Task: estimate the r²SCAN result for Ba2Ni2CuN2 (space group Cmce, No. 64).
Answer: formation energy -0.46 eV per atom